the gas-phase ion-pair formation e⁻ + CH2tBu → CH3C(CH)(CH3)2⁺ (rearranged) + H⁻ + e⁻, parent molecule: neopentyl radical | B2GP-PLYP-D3(BJ)//ωB97X-D3(BJ) (remark: not checked against measurements) | thermochemical threshold energy at 0 K: 9.21 eV
0.5 ML O(3-fold hollow)/Mo(110)-(2×1), surface Mo atom (bonded to O and 10 Mo, and to Cl of the adsorbate; 1.1 Å below the adsorbate-free surface's top heavy atom; one of 2 alike) beside reacted Si(nPr)Cl3 (split into C3H7Cl2Si (on O) and Cl (on Mo)), surface coverage 0.89 nm⁻² | r²SCAN+rVV10 (remark: other products may be lower) | bond length Mo-O: 2.07 Å | shortest bond length Mo-Mo: 2.61 Å | longest bond length Mo-Mo: 3.23 Å | bond length Mo-Cl (to the adsorbate): 2.64 Å
a-Ga-Zn-O (cation ratio Ga:Zn = 2:1), O atom (bonded to 2 Ga and 1 Zn; 2.59 Å from the defect) at interstitial H (charge -1; as H on metal; nearest metals Ga at 1.6 Å, Ga at 1.9 Å, Ga at 2.6 Å, Zn at 2.7 Å and Zn at 3.2 Å) | LAK on r²SCAN geometries (remark: such values missed their lab check; a learned potential made the glass; usually not the lowest form at this charge) | quadrupole coupling C_Q of ¹⁷O: 5.05 MHz
hydrogen interstitial close to the amorphous SiO₂/amorphous InGaZnO₄ interface, site in a-SiO₂ at 0.3 Å from interface no. 2, bound to 1 O in the +1 state and to 1 In plus 1 Zn in the -1 state | r2SCAN (remark: one site in one model; one charge is only metastable; its depth differs with its charge; the same calculation in HSE06 missed its lab check) | transition level above valence band of amorphous InGaZnO4 (+1/-1): 2.49 eV